Simulation summary

GaPOSeS2 [P1]
functional: r2SCAN+D3(BJ)
remark: doubtful: it includes the strain energy of another functional's geometry
mixing energy relative to GaPOS3 and GaPOSe3 in the P1 structure: 0.066 meV per atom

Hg2BeMgTe4 [I-42m]
functional: DFT (PBEsol)
elastic stiffness c13: 36.63 GPa
elastic stiffness c33: 53.77 GPa
elastic stiffness c44: 23.66 GPa
Poisson's ratio (Voigt–Reuss–Hill average): 0.329
longitudinal sound velocity v_l (polycrystalline): 3.228 km s⁻¹
speed of sound (shear waves, polycrystal): 1.630 km s⁻¹

Li2KF3 [I4/mmm], fixed RbLi2F3 cell
functional: HSE06 hybrid DFT
computed E_gap: 8.7 eV

Mo6NbHf [P4/mmm]
functional: HSE06 hybrid DFT
D(E) averaged from about 0.2 eV below to about 0.2 eV above E_F: 0.495 states/eV per atom

PtGe2 (platinum digermanide) [Fm-3m]
functional: DFT (PBEsol)
lowest q = 0 optical phonon frequency ν_opt (minus sign if imaginary): 164.6 cm^-1
electron mean free path at 300 K: 6.161 nm

CuCo2Nb [Fm-3m], ε_biax = +1.5% in the (001) plane, all other strains zero
functional: r2SCAN meta-GGA
nearest-neighbor distance averaged over all atoms: 2.536 Å
minimum distance from Nb to its nearest neighbors: 2.536 Å
maximum first-shell bond length around niobium: 2.536 Å

La4SiSeS2 [P2/m], fixed Y4SiSeS2 cell
functional: r2SCAN meta-GGA
electron-phonon interaction constant lambda: 0.265
electron mean free path at 300 K: 10.27 nm

FeW3 [Fm-3m]
functional: DFT (PBEsol)
remark: not the ground state
formation enthalpy: 0.2 eV/atom

Ga2CuLiSeS3 [P1]
functional: rMS-RPBEl
remark: doubtful: it includes the strain energy of another functional's geometry
mixing energy relative to LiCuGa2Se4 and LiCuGa2S4 in the I-4 structure: 4.838 meV per atom

Al3BAs4 [R3m]
functional: HSE06 hybrid DFT
computed lowest direct bandgap: 1.070 eV

GaHgRhIr [F-43m]
functional: PET-OMAD-S (machine-learned potential)
lowest q = 0 optical phonon frequency ν_opt (minus sign if imaginary): 125.7 cm^-1

Ir3Co3Sc2B4 [Cmmm]
functional: LAK
D(E) averaged from about 0.4 eV below to about 0.4 eV above E_F: 0.435 states/eV per atom